At the r²SCAN+rVV10 + transition-state theory with a kT/h prefactor level, a Si dangling bond (backed by three Si, a centre of the Pb family) near the interface of SiO2/Si(001) interface (model 3) (0.9 Å into the Si from interface 1, total charge 0, reaction: Si-H + HCl → Si-Cl + H2) (remark: one path at one site in one model; not checked against measurements) shows a log10(kf/s⁻¹) with zero-point energy correction at 125 °C of 2.8, a log10(kf/s⁻¹) with zero-point energy correction at 400 °C of 7.1, a log10 kr (s⁻¹, ZPE-corrected, T = 125 °C) of -8.0 and a log10 kr (s⁻¹, ZPE-corrected, T = 400 °C) of 0.8.